When Cl2H4O2V (space group C2/m, No. 12) is calculated with PBEsol (remark: not the ground state), the cell volume per atom is 12 A^3/atom.

We ran r2SCAN on ordered Sn0.5Ge0.5 (space group C2/m, No. 12) and found that its DOS near EF (about ±0.2 eV) is 0.398 states/eV per atom.

We ran HSE06 on the (111) surface of Cs2ThI6 (space group Fm-3m) (13.7 Å film) and found that its theoretical bandgap energy is 4.2 eV.

When BaB2VO6 (space group R-3) is calculated with HISS (remark: doubtful), the theoretical width of the largest electronic gap close to EF is 3.863 eV.